DFT results

Compound; Case; Theory; Remark; Transition level above valence band (+2/+1) [eV]; Transition level below conduction band (+2/+1) [eV]
orthorhombic perovskite calcium zirconium sulfide; Zr_Ca defect; r²SCAN with HSE06 band edges; further charges may be stable; 1.92; 0.10